Computed values

r2SCAN predicts that C on S's site next to P on S's site in 2H-MoS2 (space group P63/mmc) (2H polytype, at the measured lattice, charge -1) (remark: such values missed their lab check, which had only other elements) has an average change in molybdenum 3d binding energy from its perfect-crystal value for 3 atoms 1.9 Å from the defect center (initial-state approximation) of -0.86 eV, an average change in sulfur 2p binding energy from its perfect-crystal value for 6 atoms 3.4 Å from the defect center (initial-state approximation) of -0.48 eV and an average change in sulfur 2p binding energy from its perfect-crystal value for 5 atoms 3.7 Å from the defect center (initial-state approximation) of -0.44 eV.